Computed values

We ran DD-PBE0 on HSE06 geometries on the H-Si pair (H_i–Si_Hf) in polar orthorhombic hafnium dioxide [No. 29] (charge 0, spin 1/2, about C1 symmetry, nucleus: O with 1 Si at 1.64 Å and 2 Hf at 2.19 to 2.21 Å, 1.64 Å from the atom with the most spin) (remark: this charge is never the stable one; the electron may be partly the host's own) and found that its Fermi contact hyperfine coupling a_iso of ¹⁷O is -57.7 MHz, its anisotropic part b of the ¹⁷O hyperfine interaction (A∥ = a_iso + 2b) is -12.7 MHz and its net spin within the atom's Voronoi cell is 0.073 electrons. We ran PBEsol on HSE06 geometries on Ag incorporated on the Al sublattice (Ag_Al) in α-aluminium oxide (charge -1, spin 1/2, about C1 symmetry, nucleus: O with 3 Al at 1.79 to 1.92 Å and 1 Ag at 2.31 Å, 2.31 Å from the atom with the most spin) and found that its Fermi contact hyperfine coupling a_iso of ¹⁷O is -3.79 MHz, its anisotropic part b of the ¹⁷O hyperfine interaction (A∥ = a_iso + 2b) is -4.35 MHz, its ¹⁷O NQCC is 2.56 MHz and its net spin within the atom's Voronoi cell is 0.023 electrons.